First-principles data

A defect pair of gallium-site lithium and an oxygen monovacancy (LiGa–VO) in beta-gallium sesquioxide (CN(Ga site) = 4 O at 1.84 Å on average, CN(O site) = 3 Ga at 1.91 Å on average, total moment 1 μ_B in the +1 charge state and 0 μ_B in the 0 charge state) was studied in HSE06 + one-dimensional multiphonon theory (remark: the carrier changes its orbital on the way; other routes probably dominate; such values missed their lab check badly, and real capture can be far faster), where its direct multiphonon capture cross-section at 300 K (electron capture at charge +1) equals 1.8e-21 cm², its direct multiphonon capture cross-section at 150 K (electron capture at charge +1) equals 1.3e-22 cm², its direct multiphonon capture cross-section at 450 K (electron capture at charge +1) equals 2e-20 cm², its direct multiphonon capture coefficient at 300 K (electron capture at charge +1) equals 3.9e-14 cm³/s and its activation energy of the capture cross-section near 300 K (electron capture at charge +1) equals 0.14 eV.
A defect pair of boron-site magnesium and a hydrogen interstitial defect (Mg_B–H_i) in h-boron nitride (at the measured lattice, charge -1, spin 1/2, about Cs symmetry, nucleus: N with 3 B at 1.44 to 1.49 Å, 4.17 Å from the atom with the most spin, mean of 2 alike) was studied in DD-PBE0 on HSE06 geometries (remark: this charge is never the stable one), where its isotropic ¹⁴N hyperfine coupling a equals 0.75 MHz, its axial ¹⁴N hyperfine coupling b (A∥ = a + 2b) equals 0.14 MHz, its quadrupole coupling eQVzz/h of ¹⁴N equals 0.46 MHz and its net spin on the atom (in its Voronoi cell) equals 0.002 electrons.
Within r2SCAN, Mg on Al's site next to N on O's site in alpha-Al2O3 (space group R-3c) (charge +2) (remark: such values missed their lab check) is found to have an initial-state O 1s binding-energy shift from the perfect crystal (one atom 1.7 Å from the defect's centre) of 3.49 eV, an initial-state O 1s binding-energy shift from the perfect crystal (one atom 2.2 Å from the defect's centre) of 3.76 eV, an initial-state O 1s binding-energy shift from the perfect crystal (one atom 2.3 Å from the defect's centre) of 0.47 eV, an initial-state O 1s binding-energy shift from the perfect crystal (one atom 2.4 Å from the defect's centre) of 0.21 eV, an initial-state O 1s binding-energy shift from the perfect crystal (one atom 2.7 Å from the defect's centre) of 0.05 eV and an initial-state O 1s binding-energy shift from the perfect crystal (one atom 2.8 Å from the defect's centre) of 1.24 eV.
hexagonal wurtzite-phase CdSe, space group P6₃mc (No. 186), with Br on 6.25% of the Se sites (1.1×10^21 cm^-3) (regular array of uncharged dopant atoms, r2SCAN+rVV10-optimized cell of the undoped host, spin-orbit effects omitted) was studied in LAK on r2SCAN geometries (remark: not checked against measurements), where its band velocity relative to the undoped band's (corrected for the array's band folding, at the Fermi surface) equals 0.98, its spectral weight kept by the unfolded band (at the Fermi surface) equals 94 %, its share of the band on Br (at the Fermi surface) equals 4.0 % and its share of the band on the replaced atom before doping (at the Fermi surface) equals 3.3 %.
anatase TiO2 with 1 B for Ti and 1 F for O in 16 formula units (lowest arrangement found, stress-free, space group P1, the ideal anatase cell's axes a ≤ b) was studied in PBEsol (remark: not checked against measurements; the cell is polar, so this may be a frozen ferroelectric's response; includes local shifts around the defects), where its ionic polarization from formal charges equals 11.0 μC/cm².
An O atom (neighbours Ga at 1.85 Å (which has 3 O), Ga at 1.92 Å (4 O), Ga at 2.05 Å (5 O); 2.36 Å from the defect) at an O vacancy holding one H (charge +1; as H on metal; the missing O was bonded to 3 Ga; nearest metals Ga at 1.7 Å, Ga at 2.1 Å, Ga at 2.2 Å, Ga at 3.4 Å and Ga at 3.6 Å) in amorphous InGaO_x (In/Ga = 1/5) was studied in LAK ΔSCF on r2SCAN geometries (remark: not checked against measurements; a learned potential made the glass; the structure isn't a minimum in HSE06; without the cell's charged background, about 0.2 eV higher per unit of positive charge), where its core-level O 1s binding-energy shift (relative to its element's mean in the defect-free film) equals 0.36 eV.
An O atom (neighbours Ga at 1.83 Å (which has 4 O), Ga at 1.94 Å (5 O), Ga at 1.95 Å (4 O); 2.88 Å from the defect) at interstitial H (charge -1; as H on metal; nearest metals Ga at 1.6 Å, Zn at 2.5 Å, Zn at 3.0 Å, Zn at 3.1 Å and Zn at 3.2 Å) in amorphous Ga-Zn oxide (Ga:Zn = 2:1) was studied in HSE06 on r2SCAN geometries (remark: such values missed their lab check; a learned potential made the glass; usually not the lowest form at this charge), where its quadrupole coupling C_Q of ¹⁷O equals 3.91 MHz and its field-gradient asymmetry η equals 0.77.
Within ωB97M-V/SMD//B3LYP-D4, H3PO4-mediated Sn–O bond scission in the SnO2 model cluster Sn(OH)3-OSn(OH)3 in water (1 M etchant, 2 more waters treated explicitly, bond from the metal to the incoming group forms first) (remark: this method missed its lab check; rough, as its top isn't a saddle; the metal has fewer neighbors than in many solids, so may react far more easily than its film; the metal may hold too few waters; ωB97M-V's barriers on metals are below measured ones; forms with a further bridge, which can be much lower, were left out) is found to have a gas-phase electronic part of the Gibbs energy barrier at 25 °C of 104.9 kJ/mol, a continuum solvation part of the Gibbs energy barrier at 25 °C of -47.1 kJ/mol, a zero-point part of the Gibbs energy barrier at 25 °C of -3.7 kJ/mol, a thermal enthalpy part of the Gibbs energy barrier at 25 °C of 0.7 kJ/mol and an entropic (-TΔS) part of the Gibbs energy barrier at 25 °C of -2.8 kJ/mol.
Within RPBE//rev-vdW-DF2, the reaction Al(N(CH3)2)2(CH3O)* → Al(N(CH3)2)2* + CH3O* on Al-terminated D023-ZrAl3(110) (remark: this method puts whole depositions too far uphill) is found to have a reaction energy (each species adsorbed separately) of -0.09 eV.
The etch step *TaOCl + *Cl → TaOCl2(g) (the Ta is an adatom, and takes Cl from the terrace) on Ta(110) with 4.9 Cl per nm² on its terrace (1.23 nm² cell) was studied in r2SCAN+rVV10 (remark: not checked against measurements; the open-shell product is less sure), where its overall barrier (largest rise from any state to a later one, desorption included) equals 5.26 eV.
A Br atom (bonded to 2 Zn of the surface; accepting an H bond from O) of reacted HBr (split into Br (on Zn) and H (on O)) on fluorinated wurtzite ZnO(10-10), with 11.9 F per nm² (coverage 0.75 per nm²) was studied in r2SCAN ΔSCF on r2SCAN+rVV10 geometries (remark: its lab check passed, but had no case like this; the surface is metastable, as it has a lower form; other products may be lower), where its core-level Br 3d5/2 binding energy (from the vacuum level of the adsorbate-free surface, calibrated to one measured line) equals 75.40 eV.
the reaction Rh(acac)(cod)* → Rh(cyclo[CCH2CH2CHCHCH2CH2CH])(acac)* + H* on Rh(211) precovered with 4.5 Si per nm² (1.78 nm² cell, acac: acetylacetonate, cod: 1,5-cyclooctadiene) was studied in rev-vdW-DF2 (remark: this method missed its lab check on clean surfaces' barriers; the clean surface was searched harder than the layer; it binds differently on the clean surface), where its energy of the transition state less that on the clean surface, both relative to the gas equals 0.61 eV.